| formula | space group | functional | result |
|---|---|---|---|
| Y₁₆Mo₁₅O₄₈Te | #2 | hybrid DFT (HSE06) | calculated energy band gap 1.32 eV |
| Sc₄PS₃ | #139 | DFT (r2SCAN) | magnetization M 0.00 μ_B/atom |